According to r²SCAN molecular dynamics, a lattice Se atom given an initial recoil energy in WSe₂ (2H, bonded to 3 W, 150 atoms at 0 K, r2SCAN+rVV10 lattice, kick [0.8 -1 0.2 -0.14], 60° off bond, 1.5 Å impact parameter with the Se atom 3.0 Å ahead, one run after a 15.7 eV kick) has a number of selenium vacancies remaining of 1, a number of tungsten vacancies remaining of 0.00, a total number of atoms left in interstitial, off-lattice or antisite positions of 1, a number of atoms relocated to another lattice site of their own species of 0.00 and a final PKA distance d_final from its starting site of 5.0 Å.